{"compound": "titanium vanadium selenide TiVSe3", "space_group": "R-3", "method": "HSE", "computed minimum direct band gap [eV]": 1.02}
{"compound": "Pu(BH4)3", "space_group": "Fm-3c", "method": "HSE", "computed minimum direct band gap [eV]": 3.20}
{"compound": "rubidium thulium bismuth sulfide Rb3Tm2BiS6", "space_group": "C2/m", "method": "HSE", "remark": "4f levels left out", "computed minimum direct band gap [eV]": 3.90}
{"compound": "strontium americium ruthenium oxide Sr2AmRuO6", "space_group": "P2_1/c", "method": "HSE", "computed minimum direct band gap [eV]": 1.28}